Calculated properties

According to PET-OMat-S (machine-learned potential), CaCrMnP2 [#119] (+3% equibiaxial strain in (100), other strain components zero) has a lowest optical phonon at the zone centre (negative if imaginary) of 139.3 cm⁻¹.
At the PBEsol level, B8 MgO shows a lowest optical phonon at the zone centre (negative if imaginary) of 181.4 cm⁻¹, a mean lattice thermal conductivity at 300 K of 32.18 W/(m K), a lattice thermal conductivity across the c axis at 300 K of 28.57 W/(m K), a lattice thermal conductivity along the c axis at 300 K of 39.41 W/(m K) and a mean lattice thermal conductivity at 300 K with a single isotope of each element of 34.69 W/(m K). Experiment gives MgO (Fm-3m) a thermal conductivity of 42 W/(m K) (298 K) and a thermal conductivity of 40 W/(m K) (298 K).
At the PBEsol level, YNiZn4 [R3m] (on the lattice of YPdZn4) shows a lowest optical phonon at the zone centre (negative if imaginary) of 66.68 cm⁻¹.
At the PET-MAD-S 1.6+D3(BJ) (machine-learned potential) level, NaHgPS4 [#82] shows a lowest optical phonon at the zone centre (negative if imaginary) of 14.19 cm⁻¹.
At the r²SCAN+D3(BJ) level, Hf2SnSe4Te2 [#156] (in the Hf2TiSe4Te2 lattice) shows a lowest optical phonon at the zone centre (negative if imaginary) of 17.98 cm⁻¹.
At the SevenNet-0 (machine-learned potential) level, WPt5 [#189] (ε_[1-100] = +3%, uniaxial) shows a lowest optical phonon at the zone centre (negative if imaginary) of 60.85 cm⁻¹.
According to PBEsol, Al3GaP3As [Pmm2] has a lowest optical phonon at the zone centre (negative if imaginary) of 86.77 cm⁻¹, a mean electronic relative permittivity of 9.197 and a long-wavelength refractive index (mean over directions) of 3.033.
At the PBEsol level, KRbLaYTe4 [#10] (+0.8% biaxial strain parallel to (001)) shows a lowest optical phonon at the zone centre (negative if imaginary) of 45.01 cm⁻¹.
At the PBEsol level, Ge7Si5C2 [R3m] shows a lowest optical phonon at the zone centre (negative if imaginary) of 42.50 cm⁻¹.
At the PET-OMat-S (machine-learned potential) level, Ga2Al2PBi3 [Amm2] shows a lowest optical phonon at the zone centre (negative if imaginary) of 19.33 cm⁻¹.
At the HSE06 level, MnRhCoSi [#216] shows a lowest optical phonon at the zone centre (negative if imaginary) of 223.7 cm⁻¹.
According to rigid-ion Morse (force field), Sc2GeO5 [#36] (in the Sc2SiO5 lattice) has a lowest optical phonon at the zone centre (negative if imaginary) of 111.5 cm⁻¹.
According to optB88-vdW, Sr2Rh [#225] has a lowest optical phonon at the zone centre (negative if imaginary) of 105.6 cm⁻¹.
According to r2SCAN, L10 NiFe [P4/mmm] (+3% uniaxial strain along [100], other dimensions held) has a lowest optical phonon at the zone centre (negative if imaginary) of 201.5 cm⁻¹.
According to PBEsol, KCaBN2 [#119] has a lowest optical phonon at the zone centre (negative if imaginary) of 97.15 cm⁻¹, a mean electronic relative permittivity of 3.062 and a long-wavelength refractive index (mean over directions) of 1.750.
At the PBEsol level, ordered AlAs0.5Sb0.5 [#115] shows a lowest optical phonon at the zone centre (negative if imaginary) of 73.25 cm⁻¹.